Computed values

Q: What does rev-vdW-DF2 give for a neutral Se vacancy (site 5 of 5) in Pt3TeSe5 [P3m1] (36-atom cell)?
A: The average DOS within approximately ±0.4 eV of the Fermi level is 0.315 states/eV per atom.

Task: estimate the DFT-LDA result for ordered PtGe0.25Si0.75 [Pm].
Answer: average DOS within approximately ±0.4 eV of the Fermi level 0.263 states/eV per atom

Q: What does DFT (PBE) give for Cu_Ni in NiCoSi4 [P4/mmm] (1 out of 4)?
A: The average DOS within approximately ±0.4 eV of the Fermi level is 0.200 states/eV per atom.

Q: What does r2SCAN meta-GGA give for Sn_Si in ordered Hf0.5Ti0.5GeSi [F222] (8.33% Sn doping)?
A: The average DOS within approximately ±0.4 eV of the Fermi level is 0.338 states/eV per atom.